Computed values

Task: estimate the PBEsol on HSE06 geometries result for an In_Ge-V_Ge pair in diamond-cubic germanium (Fd-3m) (at the measured lattice, charge 0, spin 1/2, about C2h symmetry, nucleus: Ge with 4 Ge at 2.44 to 2.45 Å, 4.13 Å from the atom with the most spin, mean of 4 alike) (remark: probably depends on the cell's size; sensitive to the k-mesh; the isotropic part lacks core polarization).
Answer: ⁷³Ge Fermi contact hyperfine interaction -3.67 MHz and ⁷³Ge anisotropic hf coupling A_aniso (A∥ = A_iso + 2A_aniso) -0.37 MHz

Task: estimate the PBEsol on HSE06 geometries result for Sn on Ge's site next to interstitial H in zinc-blende SiGe (F-43m) (an ordered alloy, charge 0, spin 1/2, about C3v symmetry, nucleus: Ge with 4 Si at 2.39 to 2.41 Å and 1 H at 2.74 Å, 3.88 Å from the atom with the most spin, mean of 3 alike) (remark: this charge is never the stable one; sensitive to the k-mesh; rough, as it's sensitive to the k-mesh; the isotropic part lacks core polarization).
Answer: ⁷³Ge Fermi contact hyperfine interaction -5.74 MHz and ⁷³Ge anisotropic hf coupling A_aniso (A∥ = A_iso + 2A_aniso) -1.14 MHz

Q: What does DD-PBE0 on HSE06 geometries give for a F_O-Si_Ge pair in α-quartz germanium dioxide (charge 0, spin 1/2, about C1 symmetry, nucleus: Ge with 3 O at 1.77 to 1.78 Å, with the most spin) (remark: this charge is never the stable one; the isotropic part lacks core polarization)?
A: The ⁷³Ge Fermi contact hyperfine interaction is -789 MHz and the ⁷³Ge anisotropic hf coupling A_aniso (A∥ = A_iso + 2A_aniso) is -20.9 MHz.